Computed values

1. AgZnGaTe3 (space group Cm), element: Te: r²SCAN mean screening shift of Te 3d5/2 0.87 eV